First-principles data

With r2SCAN+rVV10, we obtain for TiGeO4 (space group P-421m) a volume of 9.8 Å³/atom.
With r2SCAN, we obtain for SrAcIn (space group P6₃/mmc) a volume of 37.5 Å³/atom.
With r2SCAN, we obtain for MoGeAs (space group C2/m) a volume of 16.9 Å³/atom.
Calculations on KHoTe₄ (space group P4/nbm) with r2SCAN+rVV10 yield a volume of 33.2 Å³/atom.